DFT (LDA) predicts that tetragonal P42/nmc HfO2 with Ca substituting 3.12% of the cation sites and charge-compensating vacancies on 1.56% of the O sites (polar-phase (111) in-plane lattice, ε∥ = +2%, this phase in its lowest-energy epitaxial orientation, single quasirandom Hf31CaO63 supercell) (remark: not checked against measurements; the tetragonal cell is distorted, and is tetragonal only on average) has a smallest of the three pseudocubic lattice parameters of 5.040 Å, a bpc (apc ≤ bpc ≤ cpc) of 5.059 Å and a longest edge of the pseudocubic cell of 5.140 Å.
rev-vdW-DF2 predicts that cyclo[CH2CH2CH2CH2CHCH]* ⟶ cyclo[CH2CH2CH2CHCHCH]* + H* on Mo5Si3(110) with Si termination (remark: not checked against measurements) has a reaction energy with each species adsorbed separately of 0.19 eV.